DFT results

* SiH2(NMe2)2 adsorbed on α-quartz SiO2(0001) with 9.7 geminal silanols per nm², coverage 0.70 × 10¹⁴ cm⁻², molecular state: RPBE-D3//r2SCAN+rVV10 (remark: the same calculation in r2SCAN+rVV10 missed its lab check) adsorption energy, defined as E(adsorbate/surface) − E(surface) − E(free adsorbate) -0.59 eV